Computed values

Q: What does revPBE+D3(BJ) give for AsLi₃ (I4/mmm, tetragonal) (in the Li₃Sb lattice)?
A: The lowest optical-branch frequency at the BZ center (negative for an imaginary mode) is 168.1 1/cm.

Task: estimate the DFT-LDA result for NiSe (R3m, rhombohedral) (remark: doubtful: it includes the strain energy of another functional's geometry).
Answer: E − E(P4/nmm) -93.93 meV/atom